Calculated properties

HSE06 predicts that SrMg2Rh (space group Cmcm) has a density of states within about 0.4 eV of the Fermi level of 0.415 states/eV per atom.